Computed values

Crystal	Symmetry	Method	Formation energy [eV/atom]
TiNb2RuN2	Imm2	r2SCAN+SOC	-0.84
CsRb2InBr3Cl	Pm	SCAN+rVV10	-1.81